DFT results

We ran HSE on CsNbN$_{2}$ in Fd$\bar{3}$m and found that its volume is 21.8 Å³ per atom.
When YHfSnN$_{3}$ in Pnma is calculated with r2SCAN+rVV10, the energy of formation is -1.38 eV per atom.
We ran r²SCAN on Mg4SiN4 in Pbca and found that its energy of formation is -1.07 eV per atom.
When Ga$_{8}$GeAs$_{6}$Te in F$\bar{4}$3m is calculated with r²SCAN, the bulk modulus is 66 GPa.
When TaFe2As3 in Pmc21 is calculated with r2SCAN+rVV10, the net moment is 0.00 μB per atom.
When Y$_{2}$Co$_{3}$Ni in R$\bar{3}$m (double counting: fixed, bands: r2scan, kelvin: 600) is calculated with r2SCAN+DMFT at 600 K with a fixed double counting, paramagnetic, the paramagnet's gap by DMFT is 0.0 eV, the paramagnet's largest lasting local moment along one axis by DMFT is 0.40 μB and the largest instantaneous local moment along one axis by DMFT is 1.47 μB.
We ran r²SCAN on Mn$_{3}$Co$_{4}$Ga$_{5}$ in P2/m and found that its largest atomic moment is 3.37 μB, its magnetisation is 1.14 T, its size of the spin polarisation at Fermi level is 14 % and its lead of parallel spins over the best other order is 8 meV per magnetic atom.
We ran r²SCAN on the (0001) surface of BaCaSi in P$\bar{6}$2m and found that its surface energy is 0.70 J/m².
When the (211) surface of CuAl2-type dimanganese boride is calculated with r²SCAN, the surface energy is 2.56 J/m².
When Nb$_{8}$Fe$_{7}$CoSb$_{8}$ in F$\bar{4}$3m is calculated with r²SCAN, the bulk modulus is 179 GPa.
We ran r2SCAN+rVV10 on Al3CO2 in P3 and found that its volume is 10.3 Å³ per atom.
When ScTi$_{3}$O$_{6}$ in C2/m is calculated with r2SCAN+U, the volume is 11.5 Å³ per atom.
When ScSiO3 in C2/m is calculated with r²SCAN, the computed band gap is 3.69 eV.
We ran r2SCAN with independent particles and HSE06's gap, at 265 nm on G-type lanthanum pyrosilicate (gap: HSE06, wavelength: 265, thickness: 500) and found that its refractive index at 265 nm, if that lies below the direct gap is 1.85 and its birefringence at 265 nm, if that lies below the direct gap is 0.005.
We ran r²SCAN on the (0001) surface of Mn3CrTe6 in P-31c and found that its work function is 4.49 eV.
When NdCo2Ge2 in I4/mmm is calculated with r²SCAN, the bulk modulus is 114 GPa.